* tetragonal Sn₃PbSe₂S₂ (space group P4/mmm): vdW-DF2 (remark: doubtful: the cell and its end members may not have kept one structure) energy of mixing from Sn3PbSe4 and Sn3PbS4 in the Pm-3m structure 15.39 meV/atom
* tetragonal Sn₃PbSe₃S (space group P4/mmm): DFT (r2SCAN) (remark: doubtful: the cell and its end members may not have kept one structure) energy of mixing from Sn3PbSe4 and Sn3PbS4 in the Pm-3m structure 7.648 meV/atom